First-principles data

We ran SCAN+rVV10 on Mo substituting for Ta in cubic Nb1 Rh1 Ta1 Ti1 in F-43m (on 1 of 8 sublattice sites) (remark: doubtful: it includes the strain energy of another functional's geometry) and found that its substitution energy is 0.30 eV.
We ran SOGGA11 on Se substituting for Te (site 1 of 2) in rhombohedral As3 Ge1 Te4 Y8 in R-3m (on 1 of 8 sublattice sites) and found that its near-Fermi-level density of states (DOS, window half-width ≈ 0.4 eV) is 0.323 states/eV per atom.
We ran rev-vdW-DF2 on the (100) surface of HfVGe in P4/nmm (7.3 Å film) and found that its near-Fermi-level density of states (DOS, window half-width ≈ 0.2 eV) is 0.970 states/eV per atom.
When the (10-10) face of trigonal Al5 N6 Sc1 in P31m (slab thickness = 14.3 Å) is calculated with r2SCAN+D3(BJ), the VBM depth below vacuum is 6.09 eV.
We ran PET-OMat-S (machine-learned potential) on a neutral Sn antisite on the Ta site in trigonal S1 Se3 Sn1 Ta1 in P3m1 (24-atom supercell, referenced to the pure elements) (remark: doubtful: it includes the strain energy of another functional's geometry) and found that its ΔE_f is 1.67 eV.
When monoclinic Al7 Ca1 Ni5 in C2 is calculated with r2SCAN+rVV10, the near-Fermi-level density of states (DOS, window half-width ≈ 0.4 eV) is 0.448 states/eV per atom.
We ran r2SCAN+rVV10 on Te substituting for Br in monoclinic As3 Br1 O6 Pb2 in P2_1/m (on 1 of 4 sublattice sites) and found that its substitution energy is 2.69 eV.
When the (101) face of tetragonal Mg5 Y1 in P4/mmm (slab thickness = 10.0 Å) is calculated with HISS (remark: doubtful: it includes the strain energy of another functional's geometry), the surface energy is 0.92 J m-2.
We ran r2SCAN+rVV10 on the (110) face of tetragonal Al1 Au1 Ta2 in P4/mmm (slab thickness = 8.1 Å) (remark: doubtful: it includes the strain energy of another functional's geometry) and found that its surface energy is 2.41 J m-2.
We ran r²SCAN on the (110) face of tetragonal Ag1 La3 Mg2 in P4/mmm (slab thickness = 11.0 Å) and found that its surface energy is 0.85 J m-2.
When In substituting for Ge in tetragonal Ge2 Hf2 Pd1 in P4/mbm (on 1 of 12 sublattice sites) is calculated with WC, the near-Fermi-level density of states (DOS, window half-width ≈ 0.4 eV) is 0.434 states/eV per atom.
When a sheet of Ti2Mo3S10 in Cm (1 layer) is calculated with rev-vdW-DF2, the E_vac − E_CBM is 6.15 eV.
We ran SG4 on Sc2ZrCoCu2Al3 in Amm2 and found that its cell volume per atom is 16.1 Å3/atom.
When a neutral S vacancy (site 2 of 2) in trigonal Hf3 S4 Te2 in P-3m1 (36 atoms per supercell) is calculated with r2SCAN+D3(BJ), the mean radial displacement of the defect's first coordination shell (positive outward) is 0.024 angstrom and the largest host-atom relaxation distance is 0.046 angstrom.
We ran OFR2 on cubic Fe4 W1 Zn1 in F-43m and found that its near-Fermi-level density of states (DOS, window half-width ≈ 0.4 eV) is 0.742 states/eV per atom, its spin polarization near the Fermi level is 3.65 % and its maximum local spin moment is 1.871 Bohr magnetons.
When the (001) face of wolframite-type MgWO4 (slab thickness = 7.4 Å) is calculated with GGA-PBEsol, the VBM depth below vacuum is 6.92 eV.
When the (10-10) face of hexagonal Cu1 In1 Y1 in P-62m (slab thickness = 19.3 Å) is calculated with HSE (remark: doubtful: it includes the strain energy of another functional's geometry), the surface energy is 1.42 J m-2.
We ran GGA-PBEsol on a neutral W vacancy (next to 2 Ti and 6 W) in monoclinic Ti3 W5 in C2/m (24-atom supercell, W-rich conditions) and found that its ΔE_f is 3.65 eV.
When the (010) surface of CoMnS3 in P21/m (8.2 Å film) is calculated with r²SCAN, the near-Fermi-level density of states (DOS, window half-width ≈ 0.2 eV) is 0.298 states/eV per atom, the spin polarization near the Fermi level is 90.25 % and the maximum local spin moment is 3.730 Bohr magnetons.
We ran HSE on the (0001) face of trigonal Ni6 Sc2 Si1 in P-3m1 (slab thickness = 5.3 Å) and found that its theoretical band gap is 0.00 eV.
When P substituting for Se (next to 2 Pt and 1 Te) in monoclinic Pt2 S1 Se2 Te1 in P2_1 (12.5% P-doped) is calculated with r2SCAN+rVV10 (remark: doubtful: the moment doesn't fit the electron count, so bands are partly filled on this k-mesh), the M_tot per cell is 0.556 Bohr magnetons and the maximum local spin moment is 0.123 Bohr magnetons.
When Cu substituting for Co in tetragonal Ba1 Co1 Ga6 in P4/mmm (on 1 of 4 sublattice sites) is calculated with r²SCAN, the substitution energy is -0.48 eV.
When monoclinic Mo2 Ni3 Pt4 in C2/m is calculated with MACE-MPA-0 (machine-learned potential), the formation energy from the elements is -0.24 eV/atom.
We ran HISS on the (101) face of tetragonal Ca1 Rh1 Si1 in P4/nmm (slab thickness = 14.0 Å) (remark: doubtful: it includes the strain energy of another functional's geometry) and found that its surface energy is 1.24 J m-2.